Calculated properties

adsorbate-free CoSi$_2$(111) cut to expose an intact Si-Co-Si sandwich layer, surface Si atom (bonded to 3 Co and 2 Si, and to C and Mg of the adsorbate; level with the adsorbate-free surface's top heavy atom) beside intact adsorbed MgCp2, adsorption density 0.91 nm⁻²; r2SCAN+rVV10 (remark: partly dissociated, with a bond stretched by over 18%); shortest Si-Co bond distance: 2.23 Å; length of the longest silicon–cobalt bond: 2.26 Å; shortest Si-Si bond distance: 2.60 Å; largest bonded Si–Si distance: 2.61 Å; interatomic distance of the Si-C bond (substrate to adsorbate): 2.08 Å; interatomic distance of the Si-Mg bond (substrate to adsorbate): 2.86 Å